First-principles data

1. the reaction N2H4* → NH2NH* + H* on Mo(110) precovered with 1.8 CH2CHCHCH2 per nm², 1.12 nm² cell: rev-vdW-DF2 (remark: the layer has a lower arrangement that the search missed) nitrogen-hydrogen distance in the activated complex (bond being broken) 1.39 angstrom, imaginary frequency of the transition state (magnitude, rigid slab) 1343 cm^-1, net Bader charge of the adsorbate at the transition state -0.41 e, zero-point energy correction to the forward activation energy -0.22 eV